Formula; Symmetry; System; Functional; Remark; Result
cubic Al3Zr (zirconium trialuminide); Pm-3m, cubic; point defect Cl_i; GGA-PBEsol; not checked against measurements; "formation energy relative to that of Cl's most stable site (extreme Al-rich limit, where a native defect costs no energy) 3.63 eV; formation energy relative to that of Cl's most stable site (extreme Zr-rich limit, where a native defect costs no energy) 2.49 eV; formation energy relative to that of Cl's most stable site (chemical potentials midway between their two extremes) 2.95 eV"
Ni5Al3; Cmmm; Cl on Al's site, the 2b Al site, with the a axis shorter than b; GGA-PBEsol; not checked against measurements; "formation energy relative to that of Cl's most stable site (extreme Ni-rich limit, where a native defect costs no energy) 0.00 eV; formation energy relative to that of Cl's most stable site (extreme Al-rich limit, where a native defect costs no energy) 0.37 eV; formation energy relative to that of Cl's most stable site (chemical potentials midway between their two extremes) 0.00 eV"
IrAl; Pm-3m; Cl on Al's site; GGA-PBEsol; "not checked against measurements; may not be converged with the cell's size"; "formation energy relative to that of Cl's most stable site (extreme Ir-rich limit, where a native defect costs no energy) 0.10 eV; formation energy relative to that of Cl's most stable site (extreme Al-rich limit, where a native defect costs no energy) 0.44 eV; formation energy relative to that of Cl's most stable site (chemical potentials midway between their two extremes) 0.27 eV"
CoSi2; Fm-3m; interstitial Cl; r²SCAN; "not checked against measurements; a host atom left its site as it relaxed; may depend on the cell's size"; "formation energy relative to that of Cl's most stable site (extreme Co-rich limit, where a native defect costs no energy) 2.78 eV; formation energy relative to that of Cl's most stable site (extreme Si-rich limit, where a native defect costs no energy) 3.51 eV; formation energy relative to that of Cl's most stable site (chemical potentials midway between their two extremes) 3.04 eV"
cubic Al2Y; Fd-3m, cubic; point defect Cl_Y; GGA-PBEsol; not checked against measurements; "formation energy relative to that of Cl's most stable site (extreme Al-rich limit, where a native defect costs no energy) 0.00 eV; formation energy relative to that of Cl's most stable site (extreme Y-rich limit, where a native defect costs no energy) 1.77 eV; formation energy relative to that of Cl's most stable site (chemical potentials midway between their two extremes) 0.00 eV"
Al3V; I4/mmm; off-center Cl on V's site, D022 structure; r²SCAN; not checked against measurements; "formation energy relative to that of Cl's most stable site (extreme Al-rich limit, where a native defect costs no energy) 0.00 eV; formation energy relative to that of Cl's most stable site (extreme V-rich limit, where a native defect costs no energy) 0.85 eV; formation energy relative to that of Cl's most stable site (chemical potentials midway between their two extremes) 0.00 eV"
monoclinic AuAl; P21/m, monoclinic; substitutional Cl (Cl_Au) in the off-centre configuration, 2e Au site with nearest neighbour Al at 2.61 Å (β = 92°); r²SCAN; not checked against measurements; "formation energy relative to that of Cl's most stable site (extreme Au-rich limit, where a native defect costs no energy) 0.00 eV; formation energy relative to that of Cl's most stable site (extreme Al-rich limit, where a native defect costs no energy) 0.00 eV; formation energy relative to that of Cl's most stable site (chemical potentials midway between their two extremes) 0.00 eV"
Al3Ta; I4/mmm; interstitial Cl, D022 structure; RPBE; "not checked against measurements; may not be converged with the cell's size"; "formation energy relative to that of Cl's most stable site (extreme Al-rich limit, where a native defect costs no energy) 4.59 eV; formation energy relative to that of Cl's most stable site (extreme Ta-rich limit, where a native defect costs no energy) 2.77 eV; formation energy relative to that of Cl's most stable site (chemical potentials midway between their two extremes) 3.58 eV"
Zr2Si; I4/mcm; off-center Cl on Zr's site; RPBE; not checked against measurements; "formation energy relative to that of Cl's most stable site (extreme Zr-rich limit, where a native defect costs no energy) 4.74 eV; formation energy relative to that of Cl's most stable site (extreme Si-rich limit, where a native defect costs no energy) 0.00 eV; formation energy relative to that of Cl's most stable site (chemical potentials midway between their two extremes) 1.99 eV"
tetragonal Al4Ca; I4/mmm, tetragonal; point defect Cl_i; r²SCAN; "not checked against measurements; a host atom left its site as it relaxed; may depend on the cell's size"; "formation energy relative to that of Cl's most stable site (extreme Al-rich limit, where a native defect costs no energy) 1.38 eV; formation energy relative to that of Cl's most stable site (extreme Ca-rich limit, where a native defect costs no energy) 1.43 eV; formation energy relative to that of Cl's most stable site (chemical potentials midway between their two extremes) 1.07 eV"
tetragonal WSi2 (tungsten disilicide); I4/mmm, tetragonal; substitutional Cl (Cl_W) in the off-centre configuration; RPBE; not checked against measurements; "formation energy relative to that of Cl's most stable site (extreme W-rich limit, where a native defect costs no energy) 5.30 eV; formation energy relative to that of Cl's most stable site (extreme Si-rich limit, where a native defect costs no energy) 0.00 eV; formation energy relative to that of Cl's most stable site (chemical potentials midway between their two extremes) 1.66 eV"
Al3Nb; I4/mmm; Cl on Al's site, the 2b Al site, D022 structure; GGA-PBEsol; not checked against measurements; "formation energy relative to that of Cl's most stable site (extreme Al-rich limit, where a native defect costs no energy) 2.95 eV; formation energy relative to that of Cl's most stable site (extreme Nb-rich limit, where a native defect costs no energy) 0.01 eV; formation energy relative to that of Cl's most stable site (chemical potentials midway between their two extremes) 0.91 eV"